DFT results

Calculations on hydrolytic cleavage of the silicon–germanium bond of the SiGe model compound Si(GeH₃)(OH)₂-GeH₃ by H2O in an aqueous medium (no further explicit waters, etchant at 1 mol/L, an alternative to the lowest path found, direct path with no adduct) with PBE0-D3(BJ)/SMD//B3LYP-D4 (remark: this method missed its lab check; ωB97M-V's barriers for Ge and SiGe are far above those from measured etch rates) yield a ΔG‡ at 25 °C (maximum rise in G from the reactants or any prior minimum) of 129.5 kJ mol⁻¹.
With r²SCAN+rVV10, we obtain for a SnSSe monolayer (S-Sn-Se from the bottom) on ZrSe₂, the upper layer displaced by 5/6 of the long diagonal of the cell relative to AbC CaB stacking (heterostructure strained to a common lattice, labels start at the bottom plane, capital letters mark anions, AbC AbC stacking sits at 1/3) (remark: not checked against measurements) an interlayer sliding energy measured from the AbC AbC registry of 59.81 meV per unit cell, an interlayer gap Δz between the interfacial atomic planes of 3.461 Å and an electrostatic potential offset between vacuum plateaus (top minus bottom) of 344.4 mV.
Calculations on an F atom (bonded to C; one of 4 alike) of intact adsorbed hexafluoroacetylacetone (enol) on clean α-Al₂O₃(0001) (areal coverage of 0.73 per square nanometer) with r²SCAN ΔSCF on r²SCAN+rVV10 geometries (remark: not checked against measurements; at best metastable, as a reacted form is lower; a bond of the surface opens) yield a core-level F 1s binding-energy shift (relative to F bonded to C in gaseous Hhfac, a weighted mean over 5 such atoms) of -0.33 eV, an initial-state part of the F 1s shift (relative to F bonded to C in gaseous Hhfac, a weighted mean over 5 such atoms) of 0.47 eV and a final-state (screening) part of the F 1s shift (relative to F bonded to C in gaseous Hhfac, a weighted mean over 5 such atoms) of -0.80 eV.
With r²SCAN+rVV10, we obtain for ZnEt2 adsorbed on β-Si3N4(0001) with 6.0 Si-H and 6.0 NH per nm² (undissociated, 0.67 molecules/nm²) a substrate deformation energy E_def,sub of 0.01 eV, an adsorbate deformation energy of 0.05 eV, an adsorbate-slab interaction energy, excluding deformation energies of -0.70 eV and a ΔEc,nl on adsorption (nonlocal dispersion term) of -0.37 eV.
Calculations on the reaction Hf-N + HCl → Hf-Cl + H-N of one molecule with one Hf-N bond in a-Hf₂Si₂O₅N₂ (one 2.12 Å Hf-N bond singled out for a low TS, attacked Hf center bearing 3 O and 2 N, outgoing N attached to 1 Si and 2 Hf with its other bonds 99° and 135° from the one that breaks) with rev-vdW-DF2 on r²SCAN+rVV10 geometries (remark: not checked against measurements; a learned potential made the glass; the search is unsure in glasses with a metal) yield an energy of the pre-reaction complex relative to the gas-phase molecule and the bare glass of 0.39 eV.
With TASK, we obtain for oxygen interstitial close to the amorphous Al₂O₃/amorphous In₃GaZn₂O₈ interface (on the a-Al₂O₃ side, 1.3 Å from interface 1, bonds: 2 O at charge +2, 3 Al at charge -2) (remark: one site in one model; a metastable level in HSE06; the glass itself may hold the carrier; the defect moves or rebonds away from this site; its depth differs with its charge; the same calculation in HSE06 missed its lab check) a -1/-2 CTL referenced to the VBM of amorphous In₃GaZn₂O₈ of 0.41 eV.
With HSE06-D3(BJ)//r²SCAN+rVV10, we obtain for the reaction N-H* + AlH3(NEtMe2) → N-AlH2(NEtMe2)* + H2 (first ligand exchange) on AlN(10-10) passivated with one NH₂ group per top-layer Al and one H atom per top-layer N (A_cell = 0.93 nm²) a calculated initial band gap Eg of the thin slab with its surface states of 4.89 eV, a slab HOMO energy vs. vacuum before reaction of -5.95 eV, an E_LUMO − E_vac of the slab before reaction of -1.06 eV, a calculated thin-slab Eg at the TS including surface states of 4.08 eV, a calculated electronic gap of the thin slab model with its surface states following the reaction and release of any volatile product of 4.39 eV and an E_HOMO − E_vac of the slab after the reaction step with any gaseous product removed of -5.09 eV.
With RPBE//rev-vdW-DF2, we obtain for Al(N(CH3)2)3 adsorbed on Al/Sc-terminated Al3Sc(111) precovered with 5.4 I per nm² (slab cell with a surface area of 2.03 nm²) (remark: the same calculation in rev-vdW-DF2 missed its lab check on clean surfaces; the surface itself rearranges; it binds differently on the clean surface) a ΔΔE_ads vs. clean surface (positive = weaker binding) of 1.98 eV.
Calculations on I trapped at a vacancy of Ti in TiSi2 in Cmcm (I next to 10 Si and 3 Ti, one Si atom moved from its own site to a site of Ti) with PBEsol on rescaled r²SCAN geometries (remark: not checked against measurements; the lowest interstitial has a host atom off its site, which may take a high barrier to reach; the small cell strains the interstitial, raising its energy) yield a binding energy of interstitial iodine to the vacancy excluding ZPE (positive for attraction) of 3.68 eV and an I–vacancy binding energy (relative to interstitial I, positive for attraction, with r2SCAN ZPE correction) of 3.68 eV.
Calculations on an In atom (bonded to 5 O at 1.99 to 2.30 Å) in a-In–Ga–Zn–O with cation ratio In:Ga:Zn = 1:2:1 (quenched structure 8, no defects) with r²SCAN (remark: such values missed their lab check, which had only other elements; a learned potential made the glass; the sign means little, as η is near 1) yield a ¹¹⁵In C_Q of -304 MHz and an asymmetry parameter η of the electric field gradient tensor of 0.94.
With rev-vdW-DF2, we obtain for an ordered monolayer of the phosphonic acid C12H24F3O3P (R-PO(OH)2 → RPO3H* + ½ H2, R = 12,12,12-trifluorododecyl) on uncoated TiN(100) substrate (packing density 3.2 molecules/nm², 2 per supercell) (remark: this kind of calculation missed its lab check) a monolayer thickness d between the uppermost atoms of the uncoated substrate and of the molecules, neglecting H of 13.2 Å.
Calculations on the product complex of the gas-phase abstraction Ti(N(CH3)2)3Cp + OH → Ti(CH3NCH2)(N(CH3)2)2Cp + H2O (calculated as a doublet) with PW6B95-D3(BJ)//ωB97X-D3(BJ) (remark: not checked against measurements) yield a relative enthalpy at 298 K (vs. separated reactants) of -190.9 kJ mol⁻¹.
Calculations on the reaction SiHCl3* → SiCl3* + H* on Si-terminated PtSi(011) (axes b < a < c) precovered with 15.8 Si per nm² (1.58 nm² cell) with RPBE//rev-vdW-DF2 (remark: the saddle has no imaginary mode on a rigid slab; the search may have missed a lower arrangement of the layer) yield a transition-state energy relative to the gas-phase reactant of 1.32 eV.
With RPBE//rev-vdW-DF2, we obtain for NbCl5 adsorbed on Si-terminated NbSi2(10-12) precovered with 6.5 CH3 per nm² (1.53 nm² cell) (remark: the same calculation in rev-vdW-DF2 missed its lab check on clean surfaces; the surface itself rearranges; includes a transfer of charge that depends on the cell, and is probably overstated; may include a further rebuilding of the surface) an Ead (negative = bound) of -0.09 eV.
With ωB97M-V/SMD//B3LYP-D4, we obtain for the first transition state in the aqueous oxidation of the Si-H bond of Si-H on the dimer of a nine-atom cage cut from Si(100) and capped with H (a cluster model of silicon) by H2O2 with F⁻ (3 further explicit waters, etchant at 1 mol/L, its parts already together, multistep oxidation; at this point: Si-O forms and 2 H transfers) a Wiberg bond order (WBO) of the silicon–hydrogen bond to the leaving group of 0.93, a net atomic charge of the silicon centre from intrinsic atomic orbitals of 0.19 e, a partial charge on the leaving hydrogen from intrinsic atomic orbital analysis of -0.11 e and a WBI of the forming Si–O bond of 0.14.
With r²SCAN, we obtain for an H-occupied O vacancy in amorphous In-Si oxide with In:Si = 14:1 (net charge +1, H bridging three In atoms at 1.94, 2.05 and 2.43 Å, minimum H–O separation 2.60 Å) (remark: a learned potential made the glass; this method's wavenumbers just missed their lab check) a highest-frequency H vibrational mode (harmonic) of 1303 1/cm and a net Bader charge of H of -0.49 e.
With LAK on r²SCAN geometries, we obtain for a Ga atom (bonded to 4 O; 3.79 Å from the defect) at an O vacancy holding one H (charge -1; as H on metal; the missing O was bonded to 3 Ga; nearest metals Ga at 1.4 Å, Ga at 1.7 Å, Ga at 2.1 Å, Ga at 3.1 Å and Ga at 3.5 Å) in amorphous Ga₂O₃ (remark: such values missed their lab check; a learned potential made the glass; metals trap two of the electrons) a ⁷¹Ga quadrupolar coupling constant C_Q of 14.3 MHz.
With PBEsol ΔSCF on r²SCAN+rVV10 geometries, we obtain for a surface Ir atom (bonded to 9 Ir, and to Cl of the adsorbate; 1.3 Å below the adsorbate-free surface's top heavy atom; one of 3 alike) beside reacted MoOCl4 (split into Cl3MoO (on Ir and O) and Cl (on Ir)) on Ir(111)-(2×2)-O (θ = 1/4, fcc sites) (areal coverage of 0.98 per square nanometer) (remark: its lab check passed, but had no case like this; other products may be lower) a binding energy of the Ir 4f7/2 photoemission line (zero at the Fermi level, calibrated using one measured line) of 60.56 eV and an Ir 4f7/2 core-level shift with respect to the substrate line of -0.25 eV.
Calculations on an O atom (bonded to 3 Ga; 3.78 Å from the defect) at an O vacancy holding one H (charge -1; as H on metal; the missing O was bonded to 2 Ga; nearest metals Ga at 1.9 Å, Ga at 2.3 Å, Zn at 2.6 Å, Ga at 2.9 Å and Zn at 3.0 Å) in a-In–Ga–Zn–O with cation ratio In:Ga:Zn = 1:4:1 with r²SCAN (remark: such values missed their lab check; a learned potential made the glass; metals trap two of the electrons, and in HSE06 such forms are almost never as stable as charge +1; the sign means little, as η is near 1) yield a C_Q(¹⁷O) of 5.23 MHz and an asymmetry parameter η of the electric field gradient tensor of 0.91.
Calculations on the reaction SiH3CH3(g) → SiH2CH3* + H* (dissociative adsorption; SiH2CH3 goes to the Ge atom and H to the Si atom) at the two atoms of one dimer (bare Si and bare Ge) on clean Si0.5Ge0.5(001)-2×1, strained to the lattice of Si (−2.0%) (2.36 nm² cell) with r²SCAN+rVV10 (remark: this method missed its lab check on barriers; one random arrangement of the alloy) yield an activation barrier relative to the adsorbed state of 0.47 eV, a transition-state energy relative to the separated reactants of -0.20 eV, a reverse reaction barrier of 1.74 eV and an overall reaction barrier, maximum energy rise from any state to a subsequent state of 0.47 eV.
Calculations on wurtzite AlN with Sr on 4.17% of the cation sites and Si on 4.17% of the cation sites (stress-free, one quasi-random Al44Sr2Si2N48 cell, lowest unconstrained path found for polarization reversal in 48 formula units) with LDA (remark: not checked against measurements) yield a polarization reversal barrier of 92.2 meV per formula unit.
Calculations on the etch step *Ir + *OH + HF(g) → *Ir-F + H2O(g) (HF turning OH into H2O; once the site has reacted with 1 HF) on bare IrO2(110) (1.20 nm² cell) with r²SCAN+rVV10 (remark: the saddle covers only part of the step) yield a ΔZPE of activation from the adsorbed state of 0.03 eV and a ΔZPE‡ (separated reactants → TS) of 0.11 eV.
With r²SCAN on r²SCAN+rVV10 geometries, we obtain for a surface W atom (bonded to H and 10 W, and to C of the adsorbate; level with the adsorbate-free surface's top heavy atom; one of 5 alike) beside the adsorbed product of the step AlMe* → Al* + Me* (earlier: AlMe3 monomer dissociates at its bond to Me, then the fragment gives Me to the face) on bare W(110) (coverage 0.88 per nm²) (remark: the product may have lower forms) a ground-state Bader charge of W of 0.11 e and a QTAIM charge of W in the presence of the core hole, including the hole's charge of -0.47 e.
With r²SCAN, we obtain for a threefold-coordinated Ga atom with one dangling bond and three N neighbours, near the interface between SiO₂ and the polar faces of Al₀.₂₅Ga₀.₇₅N (0.6 Å into the Al0.25Ga0.75N from interface 1, the metal face, (0001), of Al0.25Ga0.75N against SiO2, total charge 0, reaction: among the atoms of Ga-H + HCl, a step that breaks Ga-O, Ga-H and Cl-H and forms Al-Cl and H-H) (remark: one path at one site in one model; a more direct path may be much lower; an end point may not be fully relaxed; may include a change elsewhere in the stack; the climb out of an intermediate well exceeds this barrier; more than one step, with one saddle converged; not checked against measurements) an activation energy of the forward reaction of 0.14 eV.